Simulation summary

HfTaSiGe in Pmm2 by PET-OMAD-S (machine-learned potential) (remark: doubtful: it relaxed to a cell whose proportions differ from the given one's by over 8%) => lowest zone-centre optic mode frequency (negative when imaginary) 59.88 cm^-1
calcite-type CdCO3 by DFT-PBEsol => a-axis length 4.960 Å, length of lattice vector c 16.18 Å, D_calc 4.984 g/cc, avg. NN distance rNN 1.495 Å, distance from carbon to the closest atom in its first coordination shell 1.294 Å, longest center-to-vertex distance in the C coordination polyhedron 1.294 Å; vs expt.: a = 4.92, c = 16.298 Å (calcite type (otavite), 299 K, X-ray diffraction), density = 5.026 g/cm³ (hexagonal)
ordered Sn0.125Si0.875C in #160, +3% (0001) biaxial strain, out-of-plane dimension fixed by GFN1-xTB (tight binding) => directionally averaged hole effective mass (harmonic mean) 1.080 mₑ
rubidium chromium oxide (Rb2CrO3) in #64 by PBE+U => max. atomic spin moment ms 1.920 μ_B